formula  symmetry  system  method  remark  result
VW2GeSi5  Fmm2  -  r2SCAN+rVV10  -  density of states within about 0.2 eV of the Fermi energy 0.308 states/eV per atom
yttrium platinum silver germanide (Y2Pt3AgGe4)  P-4m2, no. 115  neutral antisite yttrium on the platinum sublattice (5-fold site), cell size N_atoms = 30  HSE06 hybrid DFT  -  density of states within about 0.4 eV of the Fermi energy 0.308 states/eV per atom
Ta-Ru-Pt compound Ta5Ru6Pt  Immm, no. 71  (001) facet, thickness t = 6.3 Å  DFT (PBEsol)  -  γ_surf 3.01 J/m2
Sr2Mn4SiGe3  Amm2  -  DFT (PBEsol)  doubtful: it relaxed to a cell whose proportions differ from the given one's by over 8%  enthalpy of mixing ΔH_mix from the I4/mmm end members SrMn2Ge2 and SrMn2Si2 -1.623 meV per atom; ν_VRH 0.210; speed of sound (longitudinal, polycrystalline) 5.071 km s⁻¹; transverse elastic wave velocity in the polycrystal 3.073 km s⁻¹; elastic Debye temperature θD 387.4 K
ScAl2B3N6  Cm, no. 8  neutral boron self-interstitial, 36-atom supercell, referenced to the pure elements  optB86b-vdW  doubtful: it includes the strain energy of another functional's geometry  defect formation energy 0.76 eV
PbFAt  P4/nmm  sheet, 2 layers  r2SCAN+rVV10  -  electron affinity (EA) 4.18 eV
palladium gold tin antimonide (Pd3AuSn2Sb6)  R-3, no. 148  silver incorporated on the palladium sublattice, 1/6 substitution  r2SCAN meta-GGA  -  lattice parameter along the a axis 9.348 Å; unit cell dimension c 11.44 Å; average distance from the dopant site to its 6 nearest neighbors 2.829 Å; volumetric strain based on volume per atom 1.410 %
Hg2Zn2S3Te  P3m1  (11-20) surface, 10.1 Å film  HSE06 hybrid DFT  -  calculated smallest valence-to-conduction band gap at the same k-point 1.438 eV
Sr-La-Ir compound SrLaIr  P3m1, no. 156  cerium incorporated on the lanthanum sublattice, 1/9 substitution  r2SCAN meta-GGA  -  density of states within about 0.4 eV of the Fermi energy 0.874 states/eV per atom
Mn-Fe-Pt-Ni compound Mn4Fe2PtNi3  P4mm, no. 99  -  PET-OMat-S (machine-learned potential)  -  lowest Γ-point phonon frequency excluding acoustic modes (imaginary reported as negative) 67.64 cm-1
cubic palladium diselenide  -  bismuth incorporated on the palladium sublattice, 1/8 substitution  HSE06 hybrid DFT  doubtful: it includes the strain energy of another functional's geometry  ΔE_sub 0.98 eV
zirconium tungsten molybdenum nitride (ZrW2MoN2)  P4mm, no. 99  -  optB86b-vdW  -  density of states within about 0.4 eV of the Fermi energy 0.627 states/eV per atom
Sc-Zr-Ga compound Sc2ZrGa2  P4/mbm, no. 127  -  DFT (PBEsol)  -  volume per atom 19.4 Å³ per atom
Ca-Cu-Ga compound Ca2Cu2Ga  C2/c, no. 15  (010) facet, thickness t = 5.6 Å  HSE06 hybrid DFT  -  work function 2.90 eV
MgCdZn2Te4  I-4  neutral Cd-on-Zn antisite (site 1 of 2), 40-atom cell, from the pure elements  HSE06 hybrid DFT  doubtful: it includes the strain energy of another functional's geometry  defect formation energy 0.09 eV
MgNbCo2  -  (110) film, about 11 Å thick, with Ga for the outermost Mg  HSEsol  -  calculated energy gap 0.00 eV
Zr6C3O2  C2/m, no. 12  -  MACE-MPA-0 (machine-learned potential)  -  compression modulus 181 GPa
HfTe4  P4/mcc  -  r2SCAN-L  -  volume per atom 32.3 Å³ per atom
ruthenium iridium oxide (RuIrO4)  Cmmm, no. 65  (010) facet, thickness t = 12.6 Å  DFT-LDA  doubtful: it includes the strain energy of another functional's geometry  γ_surf 1.85 J/m2
SrZnC2N4  P21/m  neutral Sr vacancy, 32-atom cell  rVV10  doubtful  net spin magnetization integrated over the cell 0.444 μ_B; largest local spin magnetic moment μ_spin 0.093 μ_B
4H(b)-tantalum diselenide  -  -  TM  -  density of states within about 0.4 eV of the Fermi energy 0.544 states/eV per atom
Heusler NbCo2Al  Fm-3m  Ni substituting for Co, 1 in 16  HSE06 hybrid DFT  doubtful: it includes the strain energy of another functional's geometry  ΔE_sub -0.45 eV
In-Au-Sn compound In2Au2Sn  P-3m1, no. 164  (10-10) facet, thickness t = 11.9 Å  HSE06 hybrid DFT  -  work function 4.14 eV
MgCu6Zn6  P6/mmm  neutral Mg-on-Zn antisite (15-fold site), 39-atom cell  r2SCAN+D3(BJ)  -  density of states within about 0.4 eV of the Fermi energy 0.264 states/eV per atom
Ag-Cu compound Ag2Cu  P-3m1, no. 164  -  r2SCAN meta-GGA  -  density of states within about 0.4 eV of the Fermi energy 0.271 states/eV per atom
Co-Pd compound Co5Pd  P-3m1, no. 164  -  SevenNet-0 (machine-learned potential)  -  C44 44.62 GPa; ν_VRH 0.362
Ta-Mo compound Ta3Mo5  I4/mmm, no. 139  (100) facet, thickness t = 9.0 Å  HSE06 hybrid DFT  -  calculated energy gap 0.00 eV
mixed-valence perovskite CsAuBr3(100) surface  -  thickness t = 7.6 Å  WC  doubtful: it includes the strain energy of another functional's geometry  γ_surf 0.15 J/m2
W4Mo  I4/m  V substituting for Mo, 1 in 5  DFT (PBEsol)  -  density of states within about 0.4 eV of the Fermi energy 0.506 states/eV per atom
La2RhGa  P21/m  -  PET-OMAD-S (machine-learned potential)  -  volume per atom 25.1 Å³ per atom
Ti-Ag compound Ti2Ag  I4/mmm, no. 139  calcium incorporated on the titanium sublattice, 1/18 substitution  HSE06 hybrid DFT  -  ΔE_sub 1.85 eV
nickel copper silicide (NiCu2Si)  I-4m2, no. 119  (100) facet, thickness t = 5.4 Å  r2SCAN meta-GGA  doubtful  density of states within about 0.2 eV of the Fermi energy 0.501 states/eV per atom